- orthorhombic Zr$_{3}$N$_{2}$ (Immm): r²SCAN E$_{form}$ -1.6 eV/atom
- monoclinic TiNb$_{2}$Te$_{6}$ (C2/m): vdW-DF3-opt2 magnetic moment per atom 0.0 μ_B/atom
- K2UTeO7 (P21/c): r2SCAN+rVV10 bulk modulus B 57 GPa
- triclinic BiP$_{5}$ (P-1): r2SCAN+rVV10 magnetic moment per atom 0.0 μ_B/atom